Calculated properties

At the rev-vdW-DF2 level, ordered Sn₀.₅Ge₁.₅O₃ in R3 shows a ΔE_f of -1.56 eV/atom. At the DFT-HSE06 level, BaMo₂F₈ in Immm (remark: not the ground state) shows a ΔE_f of -2.91 eV/atom. At the MACE-MPA-0 (machine-learned potential) level, ordered Cd₀.₇₅Hg₀.₂₅O in Pmmm (remark: doubtful: it includes the strain energy of another functional's geometry) shows a ΔE_f of -0.91 eV/atom. At the rVV10 level, Sc₄C₂F₃ in P-3m1 shows a ΔE_f of -2.19 eV/atom. According to r²SCAN+D3(BJ), ordered NiNb₂S₄Te₀.₅Se₁.₅ in P1 has a ΔE_f of -0.93 eV/atom. According to DFT-HSE06, enargite-type Cu₃PS₄ has a ΔE_f of -0.41 eV/atom. At the rVV10 level, an isolated sheet of ReSeTe in P-1 (1 layer) shows a ΔE_f of -0.06 eV/atom. According to PET-OMat-S (machine-learned potential), Cu₃Al₂GaTe₆ in P31m has a ΔE_f of -0.26 eV/atom. At the N12 level, CaScBi2 in R-3m (remark: doubtful: it includes the strain energy of another functional's geometry) shows a ΔE_f of -0.52 eV/atom. At the SevenNet-0+D3(BJ) (machine-learned potential) level, Sb₂Si₂O₇ in C2/m (remark: doubtful: it relaxed to a cell whose proportions differ from the given one's by over 8%) shows a ΔE_f of -2.12 eV/atom. At the TM level, Mo₂O₃ in R-3c (remark: doubtful: it includes the strain energy of another functional's geometry) shows a ΔE_f of -1.77 eV/atom. According to rev-vdW-DF2, a sheet of Sb4SSeTe4 in Cm (1 layer) has a ΔE_f of -0.10 eV/atom. At the DFT-r2SCAN level, ScInW₂O₈ in P-3m1 shows a ΔE_f of -2.45 eV/atom. According to DFT-PBEsol, CaBi₂O₄ in C2/m has a ΔE_f of -1.81 eV/atom. At the r²SCAN+SOC level, Ti₄InSnC₂ in P-6m2 (remark: doubtful: it includes the strain energy of another functional's geometry) shows a ΔE_f of -0.84 eV/atom. According to DFT-PBEsol, NbPtSi in Pnma has a ΔE_f of -0.87 eV/atom.